First-principles data

Calculations on a Ga atom (bonded to 5 O; 3.71 Å from the defect) at an O vacancy holding one H (charge +1; as H on metal; the missing O was bonded to 3 Ga; nearest metals Ga at 2.0 Å, Ga at 2.1 Å, Ga at 2.2 Å, In at 3.5 Å and In at 3.7 Å) in amorphous In-Ga oxide (In:Ga = 1:5) with HSE06 on r2SCAN geometries (remark: such values missed their lab check; a learned potential made the glass) yield a quadrupole interaction constant C_Q of the ⁷¹Ga nucleus of 13.7 MHz.